h-boron nitride (P6₃/mmc, #194), B_N, charge state +1, total spin S = 1/2, near-C1 symmetry, experimental lattice constants; DD-PBE0 on HSE06 geometries (remark: the state is in doubt); combined contribution of all boron atoms to the net spin magnetisation 0.79 electrons; combined contribution of all nitrogen atoms to the net spin magnetisation 0.21 electrons